At the PBEsol+DMFT at 600 K with a fixed double counting, paramagnetic level, C2 Cr1 Nb1 in R-3m (double counting: fixed, bands: pbesol, kelvin: 600) shows a band gap of the paramagnetic state from DMFT of 0.0 eV, an effective mass enhancement from dynamical mean-field theory of 2.50, a DMFT-calculated electronic heat capacity coefficient per f.u. of 23.6 mJ/(mol K²), a largest persistent on-site moment along one axis in the paramagnetic DMFT solution of 1.10 Bohr magnetons and a largest single-axis instantaneous local moment from dynamical mean-field theory of 2.17 Bohr magnetons.

At the r2SCAN+rVV10 level, Bi1 Mo1 S3 in P21 shows a volume per atom of 22.7 Å3/atom.

At the PBEsol level, the (211) surface of Ni8Sn in I4/mmm shows a work function Φ of 4.60 eV.

According to r²SCAN, B2 Fe8 Lu1 Sc1 in P6/mmm has a volume per atom of 12.6 Å3/atom.